[rev-vdW-DF2] surface reaction MoF6(ads) + Si(ads) → MoF5(ads) + SiF(ads) on Mo(321) bearing 5.4 preadsorbed Si per nm², A = 1.11 nm² (remark: the barrier may be too low, as DFT didn't follow the whole path; DFT didn't follow the whole path): TS Mo···F distance (bond cleavage) = 1.94 angstrom, F-Si separation at the saddle point for the nascent bond = 2.26 angstrom, imaginary frequency of the transition state (magnitude, rigid slab) = 99 cm-1, net charge on the adsorbate at the saddle point (Bader partitioning) = -1.53 e, ZPE correction to E_a,fwd = -0.02 eV